First-principles data

According to RPBE//rev-vdW-DF2, CH2(ads) on F-precovered Mo(110) with an F areal density of 10.7 × 10^14 cm⁻² (A = 1.12 nm²) (remark: the same calculation in rev-vdW-DF2 missed its lab check on clean surfaces; the layer rearranges into a higher form than its reference, and a lower one may exist; the layer has a lower arrangement that the search missed) has a formation energy relative to CH4(g) and H2(g) of 0.94 eV and a weakening of adsorption relative to the clean surface (positive if weaker) of 0.23 eV.
According to r2SCAN meta-GGA, an O vacancy holding one H in amorphous In-La oxide (In:La = 5:1) (mean over sites, Fermi level at the conduction band minimum, against ½O2 and ½H2) (remark: a learned potential made the glass; not checked against measurements; some of its traps are shallow in r2SCAN, and may ionise in a larger cell) has a ΔEf (charge -1) of 4.89 eV.
At the HSE06 hybrid DFT level, interstitial hydrogen near the interface of amorphous SiO2 on (-201) β-Ga2O3 (1.5 Å into the amorphous SiO2 from interface 2, bonded to 1 O at charge +1, bonded to 1 Ga at charge -1, Fermi level at the VBM of β-Ga2O3, against H2 molecules) (remark: one site in one model; not checked against measurements) shows a ΔEf, charge state +1 of -3.46 eV and a ΔEf, charge state -1 of 4.01 eV.
At the optB88-vdW//rev-vdW-DF2 level, HfCp2 adsorbed on Hf/N-terminated HfN(100) (remark: the same calculation in rev-vdW-DF2 missed its lab check) shows a formation energy referenced to solid Hf and gas-phase CH4 and H2 of 8.76 eV.
According to DD-PBE0, F interstitial in amorphous Ga-Zn-O (Ga:Zn = 1:1) (site where it relaxes to a fluoride ion in the -1 charge state, F coordinated to Ga (1.88 Å) and Zn (2.14 Å), Fermi level at the CBM, relative to ½F2) (remark: a learned potential made the glass; not checked against measurements; one site in one model) has a ΔEf (charge -1) of -4.16 eV.
According to r2SCAN meta-GGA, N substituting for O near the a-Al2O3/a-InGaZnO4 interface (0.6 Å into the amorphous InGaZnO4 from interface 2, at a site bonded to 1 Al + 1 Ga + 1 In, Fermi level at the VBM of amorphous InGaZnO4, against N2 molecules and O2 molecules) (remark: one site in one model; includes a wider rearrangement of the stack; not converged with the cell's size; an unsure charge correction; not checked against measurements) has a ΔEf, charge state +3 of 3.12 eV and a ΔEf, charge state +2 of 3.95 eV.
According to optB88-vdW//rev-vdW-DF2, SiHI2 adsorbed on Si-terminated tetragonal MoSi2(112) precovered with 5.6 I per nm² (1.24 nm² cell) (remark: the same calculation in rev-vdW-DF2 missed its lab check on clean surfaces; the surface itself rearranges; the layer rearranges into a higher form than its reference, and a lower one may exist; the search may have missed a lower arrangement of the layer) has an E_form (ref. HI(g), SiH4(g), H2(g)) of -1.52 eV.
At the rev-vdW-DF2 level, CH2CN on Ni/Si-terminated NiSi(111) at an initial Ni adatom coverage of 2.6 × 10¹⁴ cm⁻² (A = 1.16 nm²) (remark: this method missed its lab check on clean surfaces) shows an E_form (ref. CH4(g), NH3(g), H2(g)) of 2.53 eV and a weakening of adsorption relative to the clean surface (positive if weaker) of 0.53 eV.
According to HSE06 hybrid DFT, interstitial hydrogen near the interface between amorphous Y2O3 and the underlying amorphous SiO2 (d = 1.3 Å from interface 1 into a-SiO2, bonding: 1 O (q = +1), 1 Si (q = -1), EF = VBM of a-Y2O3, reference: molecular H2) (remark: one site in one model; includes a wider rearrangement of the stack; not converged with the cell's size; not checked against measurements) has a ΔEf, charge state -1 of 3.27 eV.
According to r2SCAN meta-GGA, an O vacancy in the interfacial region between an amorphous Al2O3 film and the ZnO(11-20) substrate (3.1 Å inside amorphous Al2O3 from interface 1, site coordinated by 4 Al, Fermi level at the valence band maximum of ZnO, relative to O2 molecules) (remark: one site in one model; a lower structure may be missing; not checked against measurements) has a ΔEf, charge state +2 of 0.20 eV.
According to RPBE//rev-vdW-DF2, Al(CH3CH(CH2)CH3)2/NiAl(100) (Al-terminated) (remark: the same calculation in rev-vdW-DF2 missed its lab check; some starts fell apart, so it may be short-lived) has a formation energy referenced to solid Al and gas-phase CH4 and H2 of 5.86 eV.
According to HISS, an O vacancy near the interface of HfO2/SiO2 on Si(001) (model 2) (2.8 Å into the amorphous SiO2 from interface 3, the second interface of SiO2 with HfO2, at a site bonded to 2 Si, Fermi level at the VBM of Si, against O2 molecules) (remark: one site in one model; the carrier is trapped on other atoms nearby; its rebonding leaves an atom further out short of a bond; the defect moves or rebonds away from this site; not converged with the cell's size; not checked against measurements) has a ΔEf, charge state +1 of 7.73 eV.
At the RPBE//rev-vdW-DF2 level, CH3O adsorbed on (111)-oriented iridium after prior adsorption of 1.9 C₅H₅ groups per nm² (A = 1.61 nm²) (remark: the same calculation in rev-vdW-DF2 missed its lab check on clean surfaces; the layer has a lower arrangement that the search missed) shows an E_form (ref. CH4(g), H2O(g), H2(g)) of 2.03 eV.
At the HSE06 hybrid DFT level, C on Si's site near the interface of Al2O3 on 4H-SiC(0001) (5.9 Å into the 4H-SiC from interface 1, the Si face, (0001), of 4H-SiC against Al2O3, at a site bonded to 4 C, Fermi level at the VBM of 4H-SiC, against graphite and Si) (remark: one site in one model; not checked against measurements) shows a ΔEf, charge state 0 of 3.80 eV.
At the r2SCAN meta-GGA level, a Si vacancy near the interface of nitrided SiO2 on the polar faces of 4H-SiC (3.8 Å into the 4H-SiC from interface 2, the C face, (000-1), of 4H-SiC against nitrided SiO2, at a site bonded to 4 C, Fermi level at the VBM of 4H-SiC, against Si) (remark: one site in one model; the defect moves or rebonds away from this site; its rebonding leaves an atom further out short of a bond; not checked against measurements) shows a ΔEf, charge state +2 of 4.70 eV and a ΔEf, charge state +1 of 5.55 eV.
According to HISS, a-ZrO2/a-SiO2 interface with a nearby oxygen vacancy (a-ZrO2, 2.0 Å from interface 2, 3-Zr-bonded site, EF at a-ZrO2 VBM, chemical potential from the O2 molecule) (remark: one site in one model; not checked against measurements) has a ΔEf, charge state 0 of 6.16 eV.
At the RPBE//rev-vdW-DF2 level, SiH3SiH2SiH2 adsorbed on the Si-terminated (10-12) face of TaSi2 after preadsorption of 7.9 CH3 species per nm² (A = 1.53 nm²) (remark: the same calculation in rev-vdW-DF2 missed its lab check on clean surfaces; the surface itself rearranges; the layer rearranges into a higher form than its reference, and a lower one may exist; the layer has a lower arrangement that the search missed) shows a formation energy relative to SiH4(g) and H2(g) of 1.37 eV.
At the HSE06+D3(BJ) level, the hydrogen interstitial (H_i) in the vicinity of the monolayer WSe2/a-HfO2 interface (5.3 Å into the amorphous HfO2 from interface 1, bonded to 1 O at charge +1, bonded to 3 Hf at charge -1, Fermi level at the VBM of monolayer WSe2, against H2 molecules) (remark: one site in one model; its depth differs with its charge; not checked against measurements) shows a ΔEf, charge state +1 of -0.75 eV.
According to HSE06 (relaxed in HSE06), Cl interstitial in amorphous In-Ga-O (In:Ga = 2:1) (site where the -1 charge state is a chloride anion, Cl coordinated to one Ga at 2.28 Å and two In at 2.78 and 2.86 Å, EF at the conduction band edge, with respect to 1/2 Cl2) (remark: a learned potential made the glass; not checked against measurements; one site in one model) has a ΔEf (charge -1) of -0.24 eV.
At the optB88-vdW//rev-vdW-DF2 level, ZnCl(ads) on Zn-precovered Ru(0001) with an Zn areal density of 15.7 × 10^14 cm⁻² (A = 1.02 nm²) (remark: the same calculation in rev-vdW-DF2 missed its lab check on clean surfaces) shows a formation energy referenced to solid Zn and gas-phase HCl and H2 of -0.92 eV.
According to rev-vdW-DF2, SiH3SiH2 adsorbed on Rh(111) precovered with 2.5 Me-amd per nm² (1.57 nm² cell, Me-amd: N,N'-dimethylacetamidinate) (remark: this method missed its lab check on clean surfaces; an adsorbate has partly split) has a formation energy relative to SiH4(g) and H2(g) of -3.94 eV.
According to r2SCAN meta-GGA, H interstitial near Si3N4 on both polar faces of GaN (1.0 Å deep in amorphous Si3N4, from the Ga-face GaN(0001) interface (no. 1), bonded to 1 N (charge +1) or 1 Si (charge -1), EF at the GaN valence-band edge, referred to H2 molecules) (remark: one site in one model; not checked against measurements) has a ΔEf, charge state +1 of -2.02 eV.
At the r²SCAN+rVV10//rev-vdW-DF2 level, Al(CH3CH(CH2)CH3)I adsorbed on Al-terminated D023-ZrAl3(110) (remark: the same calculation in rev-vdW-DF2 missed its lab check) shows a ΔE_form (ref. Al(s), CH4(g), HI(g), H2(g)) of 0.29 eV.
At the optB88-vdW//rev-vdW-DF2 level, adsorbed CHCC on θ-CuAl2(101) with mixed Al/Cu termination (remark: the same calculation in rev-vdW-DF2 missed its lab check; the surface itself rearranges) shows a formation energy relative to CH4(g) and H2(g) of 4.78 eV.